reaction Ru(Me-amd)2(CO)2* → Ru(Me-amd)2(CO)* + CO* on Ru(0001) precovered with 4.4 C2H5 per nm², 1.59 nm² cell, Me-amd: N,N'-dimethylacetamidinate
functional: harmonic transition-state theory on RPBE//rev-vdW-DF2
remark: the barrier may be too high, as the path starts above the reactants' lowest state; the layer rearranges into a higher form than its reference, and a lower one may exist; the search may have missed a lower arrangement of the layer; may be too fast, as any rise to the separated fragments isn't counted
log10 of the reaction probability per collision from the gas (300 °C, if the layer doesn't block it): -39.7